Calculated properties

HSE06 run on CuAu-ordered GaAlAs2 in P-4m2, Pt on Al's site, an ordered alloy finished: distance from the Pt atom to its nearest neighbour, As (charge -2) = 2.42 Å, displacement of the Pt atom from the lattice site (charge -2) = 0.08 Å
HSE06 run on zinc-blende gallium arsenide in F-43m, interstitial platinum (Pt(i)) finished: distance from the Pt atom to its nearest neighbour, As (charge +2) = 2.45 Å, distance from the Pt atom to its nearest neighbour, As (charge +1) = 2.47 Å, distance from the Pt atom to its nearest neighbour, Ga (charge 0) = 2.40 Å